When ordered HgS0.25Se0.75 (space group #47) is calculated with SevenNet-0 (machine-learned potential) (remark: without LO-TO splitting), the highest Γ-point phonon frequency is 170 cm^-1.
We ran PET-OMAD-S (machine-learned potential) on TaCuAl2 (space group P4/mmm) (remark: without LO-TO splitting) and found that its highest Γ-point phonon frequency is 363 cm^-1.
When CuYSe2 (space group #166) is calculated with DFT-LDA (remark: without LO-TO splitting), the highest Γ-point phonon frequency is 342 cm^-1.
When Ga3CdCa (space group #119) is calculated with HSE12 (remark: without LO-TO splitting), the highest Γ-point phonon frequency is 251 cm^-1.
When KInO2 (space group P63/mmc) (+1% biaxial strain in the (11-20) plane) is calculated with MACE-MPA-0 (machine-learned potential) (remark: without LO-TO splitting), the highest Γ-point phonon frequency is 479 cm^-1.
When VGaO4 (space group #12) is calculated with PET-MAD-S 1.6 (machine-learned potential) (remark: without LO-TO splitting), the highest Γ-point phonon frequency is 933 cm^-1.
We ran DFT (PBEsol) on Mo3Nb2 (space group #166) (at a pressure of 4 GPa) (remark: without LO-TO splitting) and found that its highest Γ-point phonon frequency is 255 cm^-1.
We ran PET-OMat-S (machine-learned potential) on ordered In0.8Al0.2As0.2Sb0.8 (space group #160) (remark: without LO-TO splitting) and found that its highest Γ-point phonon frequency is 296 cm^-1.
We ran r2SCAN meta-GGA on AgCuTl2S4 (space group I-42m) (+3.6% biaxial strain in the (001) plane, other dimensions held) (remark: without LO-TO splitting) and found that its highest Γ-point phonon frequency is 260 cm^-1.
We ran DFT-LDA on TiO2 (space group #160) (lattice fixed to that of MoO2) (remark: without LO-TO splitting) and found that its highest Γ-point phonon frequency is 748 cm^-1. Experimentally, unstrained TiO2 (rutile, P42/mnm) has a highest zone-centre phonon of 826 cm⁻¹ (B2g, highest Raman-active mode).
When ordered Nb2CSe0.5S0.5Te (space group #8) is calculated with r2SCAN+D3(BJ) (remark: without LO-TO splitting), the highest Γ-point phonon frequency is 596 cm^-1.
When MoSTe (space group #8) (+3% strain along the [010] axis, no transverse cell relaxation) is calculated with rVV10 (remark: without LO-TO splitting), the highest Γ-point phonon frequency is 379 cm^-1.